First-principles data

Crystal; Space group; Method; Result
V5Mo2Al2; P-1; r2SCAN; "⟨q_Bader⟩(V) 0.37 e; ⟨q_Bader⟩(Mo) -0.83 e; ⟨q_Bader⟩(Al) -0.10 e"
FeAu₂CrS₄; P-3m1; r2SCAN; "⟨q_Bader⟩(Fe) 1.01 e; ⟨q_Bader⟩(Au) 0.18 e; ⟨q_Bader⟩(Cr) 1.41 e; ⟨q_Bader⟩(S) -0.69 e"
Zr₂Ir₅Sn; Pbam; r2SCAN; "⟨q_Bader⟩(Zr) 1.84 e; ⟨q_Bader⟩(Ir) -0.86 e; ⟨q_Bader⟩(Sn) 0.63 e"
SrPd₁₂Si₆; R-3m; r2SCAN; "⟨q_Bader⟩(Sr) 1.51 e; ⟨q_Bader⟩(Pd) -0.53 e; ⟨q_Bader⟩(Si) 0.81 e"